Computed values

The reaction aniline → NHPh* + H* (by N-H scission, opening one of the surface's Si-O bonds) on α-cristobalite SiO2(101) with 4.9 Si-H per nm² (1.63 nm² cell, gas at 10 Pa) was studied in transition-state theory on rev-vdW-DF2//r2SCAN+rVV10 (remark: this method missed its lab check on sticking probabilities; the product can fall back, so it assumes a further step that takes 1 s; with estimated vibrations), where its log10 of the net rate per site in s⁻¹ at 150 °C, ignoring competing reactions equals -25.8, its log10 of the net rate per site in s⁻¹ at 250 °C, ignoring competing reactions equals -23.5, its log10 of the net rate per site in s⁻¹ at 350 °C, ignoring competing reactions equals -21.9 and its log10 of the net rate per site in s⁻¹ at 450 °C, ignoring competing reactions equals -20.7.
The reaction HfCp(NMe2)3 → Hf(C5H5)(NMe2)2* + NMe2* (HfCp(NMe2)3 = (cyclopentadienyl)tris(dimethylamido)hafnium) at a full inhibitor layer of ethanethiol (bound by EtSH → C2H5S* + ½ H2; 6.1 per nm²), less one molecule per cell, on bare Cu(111) (1.48 nm² cell, gas at 10 Pa) was studied in transition-state theory on rev-vdW-DF2//r2SCAN+rVV10 (remark: not checked against measurements; a surface atom is drawn up, over an unknown barrier; from a constrained structure, not a true saddle; the final products' energy is unknown; with estimated vibrations), where its log10 of the net rate per site in s⁻¹ at 150 °C, ignoring competing reactions equals -30.9, its log10 of the net rate per site in s⁻¹ at 250 °C, ignoring competing reactions equals -26.0 and its log10 of the net rate per site in s⁻¹ at 350 °C, ignoring competing reactions equals -22.7.
The reaction O-[C3H9Si]* + Ru(EtCp)2 → O-Ru(EtCp)* + [C3H9Si]EtCp (Ru(EtCp)2 = bis(ethylcyclopentadienyl)ruthenium) at a full inhibitor layer of (dimethylamino)trimethylsilane (bound by SiMe3(NMe2) + H* → SiC3H9* + C2H7N; 2.0 per nm²), less one molecule per cell, on β-Si3N4(0001) with 6.0 OH and 6.0 NH per nm² (1.50 nm² cell, gas at 10 Pa) was studied in transition-state theory on HSE06-D3(BJ)//r2SCAN+rVV10 (remark: not checked against measurements; from a constrained structure, not a true saddle; the final products' energy is unknown; the slab has a lower form; with estimated vibrations), where its log10 of the net rate per site in s⁻¹ at 150 °C, ignoring competing reactions equals -59.4, its log10 of the net rate per site in s⁻¹ at 250 °C, ignoring competing reactions equals -48.2 and its log10 of the net rate per site in s⁻¹ at 350 °C, ignoring competing reactions equals -40.7.
Within transition-state theory on optB88-vdW//r2SCAN+rVV10, the reaction GaCl3 → GaCl2* + Cl* on bare TiN(100) (1.16 nm² cell, gas at 10 Pa) (remark: r2SCAN+rVV10 missed its lab check on sticking probabilities; a higher saddle may lie on the way; other bonds change too; the adsorbed molecule has a nearly broken bond; the product can fall back, so it assumes a further step that takes 1 s; the saddle may be that of another motion) is found to have a log10 of the net rate per site in s⁻¹ at 150 °C, ignoring competing reactions of -0.5, a log10 of the net rate per site in s⁻¹ at 250 °C, ignoring competing reactions of -0.5, a log10 of the net rate per site in s⁻¹ at 350 °C, ignoring competing reactions of -0.5 and a log10 of the net rate per site in s⁻¹ at 450 °C, ignoring competing reactions of -0.4.
Within transition-state theory on r2SCAN+rVV10, the reaction HfCp(NMe2)3 → C11H22HfN3* + H* (by C-H scission; HfCp(NMe2)3 = (cyclopentadienyl)tris(dimethylamido)hafnium) at a full inhibitor layer of benzenethiol (bound by PhSH → C6H5* + S* + ½ H2; 1.9 per nm²) on clean Ru(0001) surface (1.57 nm² cell, gas at 10 Pa) (remark: not checked against measurements; a product has no bond to the surface, and might desorb; assumes that the H is carried off; the inhibitors move aside, over an unknown barrier; with estimated vibrations) is found to have a log10 of the net rate per site in s⁻¹ at 150 °C, ignoring competing reactions of -19.5, a log10 of the net rate per site in s⁻¹ at 250 °C, ignoring competing reactions of -17.1 and a log10 of the net rate per site in s⁻¹ at 350 °C, ignoring competing reactions of -15.5.
The reaction O-H* + HfCp2Me2 → O-Hf(C5H5)2Me* + CH4 (HfCp2Me2 = bis(cyclopentadienyl)dimethylhafnium) at a full inhibitor layer of acetylacetone (enol) (bound by Hacac + OH* → C5H7O2* + H2O; 3.3 per nm²), less one molecule per cell, on a-HfO2 slab with 6.7 surface OH per nm² (1.19 nm² cell, gas at 10 Pa) was studied in transition-state theory on rev-vdW-DF2//r2SCAN+rVV10 (remark: not checked against measurements; a higher saddle may lie on the way; a spectator ligand has slipped on or left its metal; an unconfirmed saddle; one patch of a glass that a learned potential made; the separated products may be too high; with estimated vibrations), where its log10 of the net rate per site in s⁻¹ at 150 °C, ignoring competing reactions equals -28.7, its log10 of the net rate per site in s⁻¹ at 250 °C, ignoring competing reactions equals -23.7 and its log10 of the net rate per site in s⁻¹ at 350 °C, ignoring competing reactions equals -20.3.
The reaction WCl5 → WCl4* + Cl* at a full inhibitor layer of aniline (bound by aniline → C6H6N* + ½ H2; 2.0 per nm²), less one molecule per cell, on clean W(110) surface (1.48 nm² cell, gas at 10 Pa) was studied in transition-state theory on r2SCAN+rVV10 (remark: not checked against measurements; the product can fall back, so it assumes a further step that takes 1 s; with estimated vibrations), where its log10 of the net rate per site in s⁻¹ at 250 °C, ignoring competing reactions equals 1.3, its log10 of the net rate per site in s⁻¹ at 400 °C, ignoring competing reactions equals 1.0 and its log10 of the net rate per site in s⁻¹ at 550 °C, ignoring competing reactions equals 0.8.
Within transition-state theory on optB88-vdW//r2SCAN+rVV10, the reaction Mo(CO)6 → Mo(CO)5* + CO at a full inhibitor layer of bis(dimethylamino)dimethylsilane (bound by SiMe2(NMe2)2 + H* → SiC4H12N* + C2H7N; 1.8 per nm²) on a-Al2O3 slab with 7.2 surface OH per nm² (1.11 nm² cell, gas at 10 Pa) (remark: not checked against measurements; one patch of a glass that a learned potential made; the slab has a lower form; with estimated vibrations) is found to have a log10 of the net rate per site in s⁻¹ at 150 °C, ignoring competing reactions of -11.5, a log10 of the net rate per site in s⁻¹ at 250 °C, ignoring competing reactions of -9.5 and a log10 of the net rate per site in s⁻¹ at 350 °C, ignoring competing reactions of -8.1.
Within transition-state theory on optB88-vdW//r2SCAN+rVV10, the reaction Hf(OiPr)4 → Hf(OiPr)3* + OiPr* (Hf(OiPr)4 = tetraisopropoxohafnium) on clean Mo(110) surface (1.54 nm² cell, gas at 10 Pa) (remark: r2SCAN+rVV10 missed its lab check on sticking probabilities; the product can fall back, so it assumes a further step that takes 1 s) is found to have a log10 of the net rate per site in s⁻¹ at 150 °C, ignoring competing reactions of 3.8, a log10 of the net rate per site in s⁻¹ at 250 °C, ignoring competing reactions of 3.4, a log10 of the net rate per site in s⁻¹ at 350 °C, ignoring competing reactions of 3.1 and a log10 of the net rate per site in s⁻¹ at 450 °C, ignoring competing reactions of 2.9.
The reaction Ru(chd)(CO)3 → Ru(chd)(CO)2* + CO (Ru(chd)(CO)3 = tricarbonyl(1,3-cyclohexadiene)ruthenium) on amorphous MoO3 slab with a surface OH density of 4.1 per nm², modeling the native oxide on molybdenum (1.46 nm² cell, gas at 10 Pa) was studied in transition-state theory on rev-vdW-DF2//r2SCAN+rVV10 (remark: this method missed its lab check on sticking probabilities; an electron probably moves on adsorption; from a constrained structure, not a true saddle; one patch of a glass that a learned potential made; with estimated vibrations), where its log10 of the net rate per site in s⁻¹ at 150 °C, ignoring competing reactions equals -4.2, its log10 of the net rate per site in s⁻¹ at 250 °C, ignoring competing reactions equals -3.7, its log10 of the net rate per site in s⁻¹ at 350 °C, ignoring competing reactions equals -3.4 and its log10 of the net rate per site in s⁻¹ at 450 °C, ignoring competing reactions equals -3.1.
The reaction Ru(tmm)(CO)3 → Ru(tmm)(CO)2* + CO (Ru(tmm)(CO)3 = tricarbonyl(trimethylenemethane)ruthenium) on amorphous Si2N2O with 1.7 NH2, 3.4 OH and 3.4 NH per nm² (1.18 nm² cell, gas at 10 Pa) was studied in transition-state theory on rev-vdW-DF2//r2SCAN+rVV10 (remark: this method missed its lab check on sticking probabilities; its edge-sharing tetrahedra may be unusually reactive; one patch of a glass that a learned potential made; the slab has a lower form; with estimated vibrations), where its log10 of the net rate per site in s⁻¹ at 150 °C, ignoring competing reactions equals -13.0, its log10 of the net rate per site in s⁻¹ at 250 °C, ignoring competing reactions equals -10.5, its log10 of the net rate per site in s⁻¹ at 350 °C, ignoring competing reactions equals -8.8 and its log10 of the net rate per site in s⁻¹ at 450 °C, ignoring competing reactions equals -7.6.
The reaction O-H* + Ru(tmm)(CO)3 → O-Ru(CO)3(tmm·H)* (Ru(tmm)(CO)3 = tricarbonyl(trimethylenemethane)ruthenium) at a full inhibitor layer of butanal (bound by butanal + H* → C4H9O*; 3.0 per nm²), less one molecule per cell, on hydroxylated monoclinic ZrO2 (-111) surface with a bridging OH density of 4.5 nm⁻² (1.33 nm² cell, gas at 10 Pa) was studied in transition-state theory on HSE06-D3(BJ)//r2SCAN+rVV10 (remark: not checked against measurements; from a constrained structure, not a true saddle; the product can fall back, so it assumes a further step that takes 1 s; the true top may be higher; with estimated vibrations), where its log10 of the net rate per site in s⁻¹ at 150 °C, ignoring competing reactions equals -7.0, its log10 of the net rate per site in s⁻¹ at 250 °C, ignoring competing reactions equals -8.2 and its log10 of the net rate per site in s⁻¹ at 350 °C, ignoring competing reactions equals -9.0.